Calculated properties

Calculations on an O atom (bonded to 2 In and 2 Zn; 2.87 Å from the defect) at an O vacancy (charge +2; the missing O was bonded to 3 In and 1 Zn; nearest metals Zn at 2.2 Å, In at 2.4 Å, In at 2.5 Å, In at 2.6 Å and In at 3.0 Å) in a-InGaZnO (In:Ga:Zn = 5:1:3) with r²SCAN (remark: such values missed their lab check; a learned potential made the glass; the sign means little, as η is near 1) yield an oxygen-17 quadrupolar coupling C_Q of 2.15 MHz and a ηQ of 0.96.

With CCSD(T)//ωB97X-D3(BJ), we obtain for the gas-phase protolysis SiH3N(CH3)2 + CH3C(O)OH → SiH2(N(CH3)2)(OC(CH3)(O)) + H2 (remark: the same calculation in ωB97M-V missed its lab check on activation energies) an activation enthalpy at 298 K relative to the separated reactants on the singlet surface of 77.1 kJ/mol.

Calculations on GaSb (F-43m) at a substitutional Si doping level of 2.7×10²⁰ cm⁻³ (Sb-site dopant fraction x = 1.56%) (ordered doping with neutral centers, lattice parameters constrained to undoped r2SCAN+rVV10 values, excluding spin-orbit coupling) with r²SCAN (remark: the same calculation in HSE06 missed its lab check) yield a calculated bandgap shift upon doping, measured between the host-like band edges of -0.003 eV.

Calculations on an interstitial Pd atom in cubic Dy2O3 (Ia-3) with G₀W₀@r²SCAN + r²SCAN relaxation energies (remark: a lower state may be missing; less sure for a partly filled d or f shell; the host's gap may be too narrow; not converged with the cell's size; not checked against measurements) yield a (0/+1) level relative to the valence band maximum of 2.95 eV.

With r²SCAN, we obtain for Fe on Nb's site in Nb (Im-3m) (remark: the same calculation in PBEsol missed its lab check) a V_rel of -6.8 Å3, a dE_f/dε for biaxial strain in the (110) plane, tension positive of 34 meV/% and a strain derivative of the defect formation energy under uniaxial tension along [100] of 22 meV/%.

With r²SCAN+rVV10 with HSE06 band edges, we obtain for a Ca dopant on a Sb site in orthorhombic Sb2Se3 (4c site, 6-fold coordinated by selenium, average site–Se distance 2.95 Å) (remark: this method missed its lab check) a max. stable charge state q of 1 e and a lowest stable charge state of -1 e.

With PBE0-D3(BJ)/SMD//B3LYP-D4, we obtain for the aqueous cleavage of the Si-C bond of Si(OH)2F-CH2SiH3 (a cluster model of SiC or SiCO) by water (helped by NH3) (associative pathway, 3 additional explicit waters, etchant concentration 1 mol/L) (remark: this method missed its lab check; the change with temperature is unreliable) a log10 of the reaction rate per bond in 1/s from the Eyring equation at 80 °C with 1 M etchant of -6.8.

Calculations on cobalt substituted for titanium at the (131) twin boundary in C54-structured TiSi2 (lowest-energy site, 1 solute per 0.73 nm², a < b < c setting) with r²SCAN yield a nearest Si neighbor distance of the Co solute of 2.35 Å, a nearest Ti neighbor distance of the Co solute of 3.05 Å, a Bader charge on the Co solute atom of -0.38 e, an on-site moment of the Co solute by Hirshfeld population analysis of 0.00 μ_B and a Voronoi atomic volume of segregated Co of 12.6 Å3.

With r²SCAN-D4//ωB97X-D3(BJ), we obtain for the vapor-phase ligand metathesis of SnCl2 with SiH2I2 giving SnClI and SiH2ClI (remark: not checked against measurements) an activation enthalpy at 298 K relative to the separated reactants on the singlet surface of 28.5 kJ/mol.

Calculations on the polar Pca2₁ phase of ZrO2 with 6.25 cat.% Tm and compensating vacancies on 1.56% of O sites (stress-free, one Zr30Tm2O63 SQS, monodomain, 1 = long axis, 3 = polarization direction with fluorite as the nonpolar reference) with GGA-PBEsol (remark: not checked against measurements) yield a piezoelectric strain coefficient d33 of -2.3 pm/V, a piezoelectric strain coefficient d31 of -1.2 pm/V, a piezoelectric strain coefficient d32 of -3.2 pm/V, a piezoelectric strain coefficient d15 of -2.4 pm/V, a piezoelectric strain coefficient d24 of 9.9 pm/V and a d33,f piezo coefficient of a clamped thin film (c-axis direction) of -3.79 pm/V.

With HSE06 on r²SCAN geometries, we obtain for an O atom (bonded to 1 In, 1 Ga and 2 Zn; 1.89 Å from the defect) at an O vacancy (charge 0; the missing O was bonded to 2 In and 2 Zn; nearest metals In at 1.8 Å, In at 1.9 Å, Zn at 2.0 Å, Zn at 2.6 Å and Ga at 3.7 Å) in amorphous In-Ga-Zn oxide (In:Ga:Zn = 5:1:6) (remark: such values missed their lab check; a learned potential made the glass) an oxygen-17 quadrupolar coupling C_Q of 1.73 MHz.

Calculations on an O atom (bonded to 2 Ga and 1 Zn; 2.75 Å from the defect) at an O vacancy holding one H (charge +1; as H on metal; the missing O was bonded to 1 Ga and 2 Zn; nearest metals Ga at 1.7 Å, Zn at 2.0 Å, Zn at 2.1 Å, Ga at 3.0 Å and Zn at 3.4 Å) in amorphous Ga-Zn-O with Ga:Zn = 1:2 with r²SCAN (remark: such values missed their lab check; a learned potential made the glass) yield an oxygen-17 quadrupolar coupling C_Q of 4.84 MHz and a ηQ of 0.34.